α-Al2O3 (R-3c), interstitial Ir, charge 0, spin 1/2, about C1 symmetry, nucleus: Al with 5 O at 1.80 to 2.02 Å, 2.4 Å from the atom with the most spin by r²SCAN on HSE06 geometries (remark: this charge is never the stable one; the isotropic part lacks core polarization) => a$_{iso}$(²⁷Al) -22.2 MHz, ²⁷Al anisotropic hyperfine constant b (A∥ = a + 2b) -0.58 MHz
wurtzite AlN (P63mc), S on N's site next to Ti on Al's site, charge +1, spin 1/2, about Cs symmetry, nucleus: Al with 4 N at 1.86 to 1.91 Å, 3.26 Å from the atom with the most spin, mean of 2 alike by r²SCAN on HSE06 geometries (remark: the isotropic part lacks core polarization) => a$_{iso}$(²⁷Al) 5.77 MHz, ²⁷Al anisotropic hyperfine constant b (A∥ = a + 2b) 0.78 MHz